Simulation summary

| formula | space group | functional | volumetric mass density [g/cc] | energy above the convex hull of competing phases [meV/atom] | cohesive energy E_c [eV/atom] | N(E_F) [per eV per atom] |
|---|---|---|---|---|---|---|
| La5RhS4 | I4/m, #87 | DFT-r2SCAN | 5.92 | 43 | 5.76 | 0.91 |